DFT results

With DFT-LDA, we obtain for cubic Li8SO3 [Pm-3m] (remark: doubtful: it includes the strain energy of another functional's geometry) a mixing enthalpy with respect to Fm-3m Li2O and Fm-3m Li2S of 112.5 meV/atom. With DFT-LDA, we obtain for tetragonal Li4SO [P4/mmm] (remark: doubtful: it includes the strain energy of another functional's geometry) a mixing enthalpy with respect to Fm-3m Li2O and Fm-3m Li2S of 124.5 meV/atom.